Calculated properties

| Compound | Symmetry | Method | Calculated Eg^dir [eV] | Calculated Eg (with SOC) [eV] |
|---|---|---|---|---|
| CuAsP | P21/c | HSE06 | 1.42 | 1.27 |